Compound & System & Theory & Remark & ¹⁷O NMR quadrupolar coupling parameter C_Q [MHz] & ηQ \\
\hline
low-density a-InGaZnO4 model with ρ = 5.24 g·cm⁻³ & O atom (bonded to 1 In, 1 Ga and 1 Zn at 1.92 to 2.17 Å), defect-free, melt-quenched sample 2 & r2SCAN & such values missed their lab check; a learned potential made the glass & 3.71 & 0.81 \\